Calculations on Al3Sc (L12, Cu3Au structure type), Σ5 (310)[001] symmetric tilt GB, Cu on Al site (one solute atom per 1.06 nm²) with DFT-PBEsol (remark: not checked against measurements) yield a segregation energy at the most stable site, relative to a substitutional site in bulk Al3Sc (negative = favorable segregation) of -0.65 eV.